Task: estimate the DFT (r2SCAN) result for a chemically disordered alloy of Ta0.25Ti0.75Fe2 (space group P63/mmc).
Answer: mean sizes of spin moments in atomic spheres (Ti) 0.98 μB, mean sizes of spin moments in atomic spheres (Ta) 0.47 μB and mean sizes of spin moments in atomic spheres (Fe) 2.50 μB

Task: estimate the r2SCAN+rVV10 result for a chemically disordered alloy of Fe0.062Cd0.938Se (space group P63mc).
Answer: mean sizes of spin moments in atomic spheres (Fe) 3.37 μB